Calculated properties

At the DFT-r2SCAN level, Re$_7$B$_3$ (space group #186) shows a shear elastic modulus of 152 GPa and a Young's modulus of elasticity of 404 GPa.
According to DFT-r2SCAN, LaPtSn (space group #189) has a shear elastic modulus of 47 GPa and a Young's modulus of elasticity of 122 GPa.
According to DFT-r2SCAN, MgTi$_2$Rh$_5$Pd$_4$ (space group #25) has a shear elastic modulus of 94 GPa and a Young's modulus of elasticity of 243 GPa.
According to DFT-r2SCAN, brownmillerite-type dicalcium aluminate has a shear elastic modulus of 86 GPa and a Young's modulus of elasticity of 217 GPa.
At the DFT-r2SCAN level, Ta2NiBe3 (space group P63/mmc) shows a shear elastic modulus of 126 GPa and a Young's modulus of elasticity of 309 GPa.
According to DFT-PBE, Ce$_2$ScB$_5$ (space group #51) has a shear elastic modulus of 113 GPa and a Young's modulus of elasticity of 259 GPa.
At the DFT-r2SCAN level, Re2Co2BeSi (space group Cmcm) shows a shear elastic modulus of 194 GPa and a Young's modulus of elasticity of 484 GPa.
According to DFT-r2SCAN, La$_2$Cu$_2$Br (space group #187) (non-spin-polarized) has a shear elastic modulus of 13 GPa and a Young's modulus of elasticity of 37 GPa.
According to DFT-r2SCAN, HgPtS$_2$ (space group #14) has a shear elastic modulus of 23 GPa and a Young's modulus of elasticity of 61 GPa.
At the DFT-PBE level, CeNi$_4$B (space group #191) shows a shear elastic modulus of 72 GPa and a Young's modulus of elasticity of 188 GPa.
At the DFT-PBE level, CeCr$_2$Si$_2$C (space group #123) shows a shear elastic modulus of 116.1 GPa and a Young's modulus of elasticity of 284 GPa.
According to r2SCAN+rVV10, RbTlAu2Br6 (space group P21/m) has a shear elastic modulus of 6 GPa and a Young's modulus of elasticity of 17 GPa.
At the DFT-r2SCAN level, NaIrP (space group #129) shows a shear elastic modulus of 45 GPa and a Young's modulus of elasticity of 112 GPa.
According to DFT-r2SCAN, LaLuAl$_4$ (space group #216) has a shear elastic modulus of 45.7 GPa and a Young's modulus of elasticity of 114 GPa.
Measurements on CrSi (P213) find a Young's modulus of 269.78 GPa. At the DFT-PBE level, CrSi (space group P213) shows a shear elastic modulus of 117 GPa and a Young's modulus of elasticity of 291 GPa.
According to DFT-PBE, Ti$_3$V$_2$Zn$_4$B$_{10}$ (space group #160) has a shear elastic modulus of 125 GPa and a Young's modulus of elasticity of 300 GPa.
According to DFT-r2SCAN, YMgB (space group #164) has a shear elastic modulus of 42 GPa and a Young's modulus of elasticity of 104 GPa.
At the DFT-r2SCAN level, CaVSiO$_5$ (space group #9) shows a shear elastic modulus of 71 GPa and a Young's modulus of elasticity of 179 GPa.
According to r2SCAN+rVV10, Pb2GeSiO6 (space group R-3) has a shear elastic modulus of 35 GPa and a Young's modulus of elasticity of 85 GPa.
At the r2SCAN+rVV10 level, rubidium dititanate (space group #12) shows a shear elastic modulus of 35.2 GPa and a Young's modulus of elasticity of 90.5 GPa.
At the DFT-r2SCAN level, Rh$_2$VGe (space group #139) shows a shear elastic modulus of 88 GPa and a Young's modulus of elasticity of 233 GPa.
At the DFT-r2SCAN level, WNi$_2$Os (space group #59) shows a shear elastic modulus of 111 GPa and a Young's modulus of elasticity of 297 GPa.
According to r2SCAN+rVV10, VSeS (space group P63mc) has a shear elastic modulus of 27 GPa and a Young's modulus of elasticity of 68 GPa.
According to r2SCAN+rVV10, NaMo2O4 (space group P-1) has a shear elastic modulus of 43 GPa and a Young's modulus of elasticity of 112 GPa.
According to r2SCAN+rVV10, ilmenite-type TiSnO3 (space group R-3) has a shear elastic modulus of 30 GPa and a Young's modulus of elasticity of 73 GPa.
According to r2SCAN+rVV10, Sm5Mg4N7S4 (space group P4/mmm) has a shear elastic modulus of 44 GPa and a Young's modulus of elasticity of 113 GPa.
According to r2SCAN+rVV10, cadmium antimonide (space group #61) has a shear elastic modulus of 22 GPa and a Young's modulus of elasticity of 57 GPa.
According to r2SCAN+rVV10, BaCdAsF (space group #129) has a shear elastic modulus of 29 GPa and a Young's modulus of elasticity of 74 GPa.
According to DFT-r2SCAN, Li$_4$GdHg$_4$ (space group #139) has a shear elastic modulus of 16 GPa and a Young's modulus of elasticity of 41 GPa.
According to DFT-r2SCAN, KB$_2$O$_3$F (space group #150) has a shear elastic modulus of 37 GPa and a Young's modulus of elasticity of 91 GPa.
At the DFT-PBE level, Tb$_2$Cu$_5$Zn$_2$ (space group #36) (non-spin-polarized) shows a shear elastic modulus of 30 GPa and a Young's modulus of elasticity of 82 GPa.
According to r2SCAN+U, Sm$_3$FeO$_6$ (space group #36) has a shear elastic modulus of 60 GPa and a Young's modulus of elasticity of 157 GPa.